TiAlO₃ (space group Pnma), [010] axis strained uniaxially by -1.5% by SevenNet-0 (machine-learned potential) => total energy per atom referenced to zero strain 1.002 meV/atom, applied uniaxial stress (σ > 0 for tension) -2.304 GPa
Cu4PbSiS4Se2 (space group Cm), -2.4% biaxial strain in the (001) plane by SevenNet-0 (machine-learned potential) => total energy per atom referenced to zero strain 5.756 meV/atom, mean in-plane normal stress in the tension-positive convention -1.878 GPa